DFT results

Mg4AgAl3 [P4/mmm] by r2SCAN meta-GGA => electronic density of states near the Fermi level (within about 0.2 eV) 0.334 states/eV per atom, arithmetic mean of the Voigt and Reuss shear moduli 33.63 GPa, polycrystalline Young's modulus (Hill) 85.40 GPa, C11 106.9 GPa, C12 29.39 GPa, C13 45.19 GPa
Ba2Zn3 [R-3m] by OFR2 => electronic density of states near the Fermi level (within about 0.2 eV) 1.122 states/eV per atom
TaMnAu6 [C2/m] by GGA-PBEsol => electronic density of states near the Fermi level (within about 0.2 eV) 0.467 states/eV per atom, spin polarisation in the vicinity of the Fermi level -22.61 %, arithmetic mean of the Voigt and Reuss shear moduli 45.45 GPa, polycrystalline Young's modulus (Hill) 125.7 GPa, largest local spin magnetic moment μ_spin 4.086 μB, polycrystalline Poisson's ratio ν (Hill average) 0.383
La4PtSe3 [Cmmm], -0.5% axial strain in the [010] direction by vdW-DF => electronic density of states near the Fermi level (within about 0.2 eV) 0.756 states/eV per atom
TiNbMo3Al3 [Pmm2], shear strain of +3% between the [100] and [001] directions by rSCAN => electronic density of states near the Fermi level (within about 0.2 eV) 0.629 states/eV per atom
SrCu2GeSb2 [P-3m1] by GGA-PBEsol => electronic density of states near the Fermi level (within about 0.2 eV) 0.138 states/eV per atom, arithmetic mean of the Voigt and Reuss shear moduli 19.65 GPa, polycrystalline Young's modulus (Hill) 53.09 GPa, C11 108.3 GPa, C12 65.37 GPa, C13 39.10 GPa
LaZnGa [Imm2] by rev-vdW-DF2 => electronic density of states near the Fermi level (within about 0.2 eV) 0.609 states/eV per atom
GdY2Ag3In3 [Amm2], +0.5% (001) biaxial strain by GGA-PBEsol => electronic density of states near the Fermi level (within about 0.2 eV) 0.471 states/eV per atom, spin polarisation in the vicinity of the Fermi level -7.31 %, largest local spin magnetic moment μ_spin 6.813 μB, strain energy per atom 0.437 meV atom⁻¹, ⟨σ_∥⟩ (tension positive) 0.670 GPa